{"formula": "YAgTe2", "sg": "P-421m", "xc": "DFT-r2SCAN", "shear modulus G [GPa]": 22, "Young modulus [GPa]": 57}
{"formula": "Ti6AlSi", "sg": "P-6m2", "xc": "DFT-r2SCAN", "shear modulus G [GPa]": 43, "Young modulus [GPa]": 117}
{"formula": "Ni2MnMg3", "sg": "Fd-3m, no. 227", "xc": "DFT-r2SCAN", "shear modulus G [GPa]": 50, "Young modulus [GPa]": 122}
{"formula": "Cr8O21", "sg": "P-1, no. 2", "xc": "r2SCAN+U", "shear modulus G [GPa]": 17, "Young modulus [GPa]": 43}
{"formula": "Hf2Na6O7", "sg": "P-1, no. 2", "xc": "DFT-r2SCAN", "shear modulus G [GPa]": 55, "Young modulus [GPa]": 136}
{"formula": "Cd8Pt4Ca3", "sg": "Fm-3m, no. 225", "xc": "DFT-PBEsol", "shear modulus G [GPa]": 29, "Young modulus [GPa]": 77}
{"formula": "VBiCa2O6", "sg": "Cmc21, no. 36", "xc": "DFT-r2SCAN", "shear modulus G [GPa]": 32, "Young modulus [GPa]": 82}
{"formula": "Ag3Hf", "sg": "P4/nmm, no. 129", "xc": "DFT-r2SCAN", "shear modulus G [GPa]": 32, "Young modulus [GPa]": 88}
{"formula": "SnZnY", "sg": "P63/mmc, no. 194", "xc": "r2SCAN+rVV10", "shear modulus G [GPa]": 34, "Young modulus [GPa]": 86}
{"formula": "Nb3TeI7", "sg": "P3m1", "xc": "r2SCAN+rVV10", "shear modulus G [GPa]": 18, "Young modulus [GPa]": 44}
{"formula": "Ti4CN3", "sg": "Pm-3m, no. 221", "xc": "DFT-r2SCAN", "shear modulus G [GPa]": 210, "Young modulus [GPa]": 507}
{"formula": "Ba2KO", "sg": "Cmme, no. 67", "xc": "r2SCAN+rVV10", "shear modulus G [GPa]": 3, "Young modulus [GPa]": 9}
{"formula": "Ga6La4O15", "sg": "Ima2, no. 46", "xc": "DFT-r2SCAN", "shear modulus G [GPa]": 51, "Young modulus [GPa]": 135}
{"formula": "Ga4CdAs4S", "sg": "R3m, no. 160", "xc": "DFT-r2SCAN", "shear modulus G [GPa]": 40, "Young modulus [GPa]": 100}
{"formula": "HgNa2F6", "sg": "Pnnm, no. 58", "xc": "DFT-r2SCAN", "shear modulus G [GPa]": 13, "Young modulus [GPa]": 35}
{"formula": "SnSc3", "sg": "P63/mmc, no. 194", "xc": "DFT-r2SCAN", "shear modulus G [GPa]": 42, "Young modulus [GPa]": 105}